Calculated properties

Compound; Symmetry; Functional; Calculated band gap [eV]
ordered SrHf0.75Ti0.25O3; P-1; DD-RSH-CAM with spin-orbit coupling; 5.7